First-principles data

1. Ti2CuH2 (I4/mmm), (100) facet, 7.8 Å thick: DFT-r2SCAN work function Φ 3.80 eV
2. Hf4InC2As (P-6m2), (11-20) surface, 6.7 Å film: DFT-r2SCAN work function Φ 3.57 eV
3. Ba4InO, (001)-oriented slab, approximately 9 Å thick, indexed in the unit cell of the ordered structure: DFT-HSE06 (remark: doubtful: this k-mesh is coarse for a metal) work function Φ 2.06 eV
4. ZrTi3C2S2 (P3m1), (11-20) facet, 4.8 Å thick: DFT-PBEsol work function Φ 3.72 eV
5. Zr2Ni4ZnAl (P-3m1), (10-10) facet, 3.5 Å thick: DFT-HSE06 work function Φ 3.56 eV
6. TaNb2C2 (R-3m), (11-20) facet, 9.4 Å thick: r²SCAN+SOC work function Φ 3.41 eV
7. TaCo2B4 (Immm), (010) surface, 7.8 Å film: DFT-HSE06 work function Φ 4.92 eV
8. HfPdSi (Pnma), (001) facet, 3.8 Å thick: DFT-PBEsol work function Φ 3.66 eV
9. Si2CGe (C2/m), (010) facet, 8.8 Å thick: DFT (LDA) work function Φ 4.57 eV
10. Pd2Te, (001)-oriented slab, thickness ~12 Å, Pt replacing the outermost Pd atoms: DFT-HSE06 work function Φ 4.90 eV
11. MgPtAgGa (F-43m), (110) facet, 4.5 Å thick: HISS work function Φ 3.65 eV
12. Co2PtNi2, (10-11) film, about 9 Å thick (on the ordered crystal's own axes): DFT-r2SCAN work function Φ 4.74 eV
13. Y3AsS2 (P-3m1), (10-10) facet, 3.4 Å thick: DFT-PBEsol (remark: doubtful) work function Φ 4.32 eV
14. W2RuNi2Si4 (P3m1), (11-20) facet, 3.9 Å thick: r²SCAN+rVV10 work function Φ 4.72 eV
15. AgCu9 (C2/m), (100) facet, 8.1 Å thick: r²SCAN+D4 work function Φ 4.31 eV
16. Ta2WC3 (I4/mmm), (110) surface, 8.8 Å film: DFT (LDA) work function Φ 4.21 eV